rVV10 run on ScHBrI (space group P63mc) finished: wavenumber of the lowest-lying optical phonon at the Brillouin zone centre (negative if imaginary) = 17.84 cm^-1
WC run on PtCo3 (space group Pm-3m) finished: wavenumber of the lowest-lying optical phonon at the Brillouin zone centre (negative if imaginary) = 142.1 cm^-1
PBEsol run on β-beryllium oxide, under an applied pressure of 2.5 GPa finished: wavenumber of the lowest-lying optical phonon at the Brillouin zone centre (negative if imaginary) = 177.1 cm^-1, mean κ_lat (T = 300 K) = 231.3 W/m-K, κL perpendicular to c at room temperature = 185.0 W/m-K, κL along the c axis at room temperature = 324.1 W/m-K, average κL at room temperature (isotopically pure) = 233.6 W/m-K; vs observed: BeO (P63mc) at ambient pressure: thermal conductivity 240 W/(m K) (substrate ceramic), thermal conductivity 250 W/(m K) (substrate); BeO (bromellite, P63mc) at ambient pressure: thermal conductivity 370 W/(m K) (in the basal plane)
r2SCAN run on V10InGa (space group C2/m), +1% (100) biaxial strain finished: wavenumber of the lowest-lying optical phonon at the Brillouin zone centre (negative if imaginary) = 71.92 cm^-1
r2SCAN run on Mg5S2Te3 (space group I-4m2) finished: wavenumber of the lowest-lying optical phonon at the Brillouin zone centre (negative if imaginary) = 43.92 cm^-1, mean electronic dielectric constant ε∞ = 4.645, mean long-wavelength refractive index = 2.155, linear birefringence (e-ray index minus o-ray index) = 0.008
PBEsol+D3 run on Sb3O4Br (space group P4/mmm) finished: wavenumber of the lowest-lying optical phonon at the Brillouin zone centre (negative if imaginary) = 70.25 cm^-1
PBEsol run on Li2YO6I (space group R-3), under an applied pressure of 8 GPa finished: wavenumber of the lowest-lying optical phonon at the Brillouin zone centre (negative if imaginary) = 162.3 cm^-1, mean electronic dielectric constant ε∞ = 3.732, mean long-wavelength refractive index = 1.932, linear birefringence (e-ray index minus o-ray index) = 0.029
PBEsol run on alpha-beryllium sulfate, under an applied pressure of 1.5 GPa finished: wavenumber of the lowest-lying optical phonon at the Brillouin zone centre (negative if imaginary) = 184.7 cm^-1, mean κ_lat (T = 300 K) = 17.80 W/m-K, κL perpendicular to c at room temperature = 18.48 W/m-K, κL along the c axis at room temperature = 16.45 W/m-K, average κL at room temperature (isotopically pure) = 17.84 W/m-K
PBEsol run on SbB3P2As2 (space group P3m1) finished: wavenumber of the lowest-lying optical phonon at the Brillouin zone centre (negative if imaginary) = 44.11 cm^-1
HSE06 run on CrRh (space group Pmma) finished: wavenumber of the lowest-lying optical phonon at the Brillouin zone centre (negative if imaginary) = -230.7 cm^-1
PBEsol run on Cd4MgS4Se (space group R3m), +2.4% (11-20) biaxial strain finished: wavenumber of the lowest-lying optical phonon at the Brillouin zone centre (negative if imaginary) = 29.23 cm^-1
PET-MAD-S 1.6 (machine-learned potential) run on In3PAs2 (space group I-4m2) finished: wavenumber of the lowest-lying optical phonon at the Brillouin zone centre (negative if imaginary) = 52.37 cm^-1, mean κ_lat (T = 300 K) = 27.01 W/m-K, κL perpendicular to c at room temperature = 29.12 W/m-K, κL along the c axis at room temperature = 22.78 W/m-K, average κL at room temperature (isotopically pure) = 27.05 W/m-K
HSE12s run on Au3Zn (space group P-6m2) finished: wavenumber of the lowest-lying optical phonon at the Brillouin zone centre (negative if imaginary) = 37.20 cm^-1
SevenNet-0 (machine-learned potential) run on K2Cd2OSe2 (space group C2/m), +1.5% (010) biaxial strain finished: wavenumber of the lowest-lying optical phonon at the Brillouin zone centre (negative if imaginary) = 57.31 cm^-1
rVV10 run on ZrTi2Se6 (space group R-3) finished: wavenumber of the lowest-lying optical phonon at the Brillouin zone centre (negative if imaginary) = 70.27 cm^-1
AM05 run on Cs2PbClBr5 (space group I4mm) finished: wavenumber of the lowest-lying optical phonon at the Brillouin zone centre (negative if imaginary) = 19.81 cm^-1
SevenNet-0 (machine-learned potential) run on Ti2Nb3 (space group R-3m) finished: wavenumber of the lowest-lying optical phonon at the Brillouin zone centre (negative if imaginary) = 89.04 cm^-1
PET-OMat-S (machine-learned potential) run on GaAl3BAs5 (space group R3m), -2.25% biaxial (0001) strain at constant perpendicular cell length finished: wavenumber of the lowest-lying optical phonon at the Brillouin zone centre (negative if imaginary) = 47.27 cm^-1
r2SCAN run on bismuth antimonide (space group R3m) finished: wavenumber of the lowest-lying optical phonon at the Brillouin zone centre (negative if imaginary) = 101.6 cm^-1
HSE06 run on CdHg2ZnS4 (space group Cm), -1% uniaxial strain along [100] finished: wavenumber of the lowest-lying optical phonon at the Brillouin zone centre (negative if imaginary) = 26.36 cm^-1
MACE-MPA-0 (machine-learned potential) run on AlCdInO4 (space group R3m) finished: wavenumber of the lowest-lying optical phonon at the Brillouin zone centre (negative if imaginary) = 71.96 cm^-1
SevenNet-l3i5 (machine-learned potential) run on Sn3NO4F3 (space group R3) finished: wavenumber of the lowest-lying optical phonon at the Brillouin zone centre (negative if imaginary) = 50.94 cm^-1
r2SCAN run on Rb4GaI5 (space group I4) finished: wavenumber of the lowest-lying optical phonon at the Brillouin zone centre (negative if imaginary) = 28.58 cm^-1, mean electronic dielectric constant ε∞ = 3.062, mean long-wavelength refractive index = 1.750, linear birefringence (e-ray index minus o-ray index) = -0.017
PBEsol run on Li6S2Se (space group I4/mmm), -1.5% (001) biaxial strain finished: wavenumber of the lowest-lying optical phonon at the Brillouin zone centre (negative if imaginary) = 119.6 cm^-1, mean electronic dielectric constant ε∞ = 4.140, mean long-wavelength refractive index = 2.035, linear birefringence (e-ray index minus o-ray index) = 0.006
PBEsol run on calcium metasilicate (space group Imma) finished: wavenumber of the lowest-lying optical phonon at the Brillouin zone centre (negative if imaginary) = 31.18 cm^-1
SevenNet-l3i5 (machine-learned potential) run on Sc2ZrN3 (space group Immm) finished: wavenumber of the lowest-lying optical phonon at the Brillouin zone centre (negative if imaginary) = 168.2 cm^-1
r2SCAN run on Fe2AlSi (space group P4/mmm), -1.2% biaxial strain in the (100) plane finished: wavenumber of the lowest-lying optical phonon at the Brillouin zone centre (negative if imaginary) = 226.8 cm^-1
r2SCAN run on VIr5 (space group Cmmm) finished: wavenumber of the lowest-lying optical phonon at the Brillouin zone centre (negative if imaginary) = 110.3 cm^-1
HSE03 run on BaLaZn2Si2 (space group P-3m1) finished: wavenumber of the lowest-lying optical phonon at the Brillouin zone centre (negative if imaginary) = 72.57 cm^-1
PBEsol run on Hg2ZnSSe2 (space group Imm2), on the lattice of Cd2ZnSSe2 finished: wavenumber of the lowest-lying optical phonon at the Brillouin zone centre (negative if imaginary) = 21.10 cm^-1
PBEsol run on CaCl2-type platinum dioxide, -3% [001] uniaxial strain finished: wavenumber of the lowest-lying optical phonon at the Brillouin zone centre (negative if imaginary) = 178.8 cm^-1
HSE06+D3 run on AuPS2 (space group Pm) finished: wavenumber of the lowest-lying optical phonon at the Brillouin zone centre (negative if imaginary) = 104.7 cm^-1